Computed values

Task: estimate the r2SCAN result for F interstitial defect in a low-density amorphous InGaZnO₄ network (4.75 g cm⁻³) (fluoride site at q = -1, bond lengths F–In 2.14 and 2.22 Å, F–Ga 2.34 Å, EF at the CBM, relative to ½F₂) (remark: a learned potential made the glass; not checked against measurements; one site in one model).
Answer: defect formation energy, q = -1 -3.69 eV

Task: estimate the transition-state theory on rev-vdW-DF2//r²SCAN+rVV10 result for the reaction N-H* + Si2Cl6 → N-SiCl3* + SiHCl3 (first ligand exchange; SiCl3 = trichlorosilyl) on β-Si₃N₄ (0001) surface with NH₂ and NH densities of 6.0 and 6.0 nm⁻², respectively (1.50 nm² surface cell) (remark: r2SCAN+rVV10 missed its lab check on barriers; a higher saddle may lie on the way).
Answer: log10 of the reaction rate per free site in s⁻¹ from the gas at 1 Torr and 100 °C -6.3, log10 of the reaction rate per free site in s⁻¹ from the gas at 1 Torr and 200 °C -5.0, log10 of the reaction rate per free site in s⁻¹ from the gas at 1 Torr and 300 °C -4.1 and log10 of the reaction rate per free site in s⁻¹ from the gas at 1 Torr and 400 °C -3.5

Task: estimate the PBEsol (partly with r²SCAN force constants) + T-matrix and Boltzmann transport result for Pd on Al's site in wurtzite AlN in P63mc (neutral, 3 unpaired electrons, 1e20 defects/cm³, averaged over directions) (remark: the same calculation in r2SCAN missed its lab check; leaves out scattering by the defect's spin or reorientation).
Answer: phonon thermal conductivity at 300 K with the defect's mass mismatch but unchanged force constants 136 W m-1 K-1 and κL (300 K, defect IFC perturbation only) 174 W m-1 K-1

Task: estimate the r²SCAN-D4//ωB97X-D3(BJ) result for the gas-phase reaction HfCp2Cl2 + cyclo[NHSiH2NHSiH2] → Hf(cyclo[NSiH2NHSiH2])CpCl2 + CpH (second reactant: a molecular model of a silazane ring of two Si; surface modeled: silicon nitride) (remark: not checked against measurements; a structure keeps a stray imaginary mode).
Answer: enthalpy barrier at 298 K with respect to the free reactants on the singlet potential energy surface 100.4 kJ mol⁻¹

Task: estimate the RPBE result for a 6-atom Rh cluster on Rh(111) (unreacted with the surface) (remark: the same calculation in r2SCAN+rVV10 missed its lab check; the program warned about an electronic state; its magnetic state differs between methods).
Answer: energy of the heaped or upright form less the flat-lying form 0.96 eV

Task: estimate the PBEsol result for a 6-atom W cluster on TiN(111), with a full layer of O in the places of the next N (unreacted with the surface) (remark: the same calculation in r2SCAN+rVV10 missed its lab check; an idealized termination).
Answer: energy of the heaped or upright form less the flat-lying form -0.95 eV

Q: What does ωB97M-V//ωB97X-D3(BJ) give for gaseous Cu(CO)⁻ (singlet, in loosely held pieces, anion of: carbonylcopper) (remark: a ground state's spin is unsure)?
A: The singlet-to-triplet electronic energy change is 0.56 eV.

Task: estimate the rev-vdW-DF2 result for adsorbed CH₂C(CH₂)NCHCH on Ni–Si-terminated NiSi(010) (lattice constants ordered b < a < c).
Answer: net atoms-in-molecules (AIM) charge of the adsorbate -1.93 e, work function change upon adsorption at one adsorbate per 1.16 nm² -0.79 eV and ω_max of the adsorbate (harmonic) 3139 cm-1